Simulation summary

We ran G0W0@r2SCAN on the potassium yttrium oxide KYO₂ (R3̄m) and found that its offset of the lowest direct bandgap above the fundamental bandgap in one-shot GW before excitonic corrections is 0.00 eV.

We ran G0W0@r2SCAN on Cs₃TlV₂O₆F₂ (P3̄m1) and found that its offset of the lowest direct bandgap above the fundamental bandgap in one-shot GW before excitonic corrections is 0.03 eV.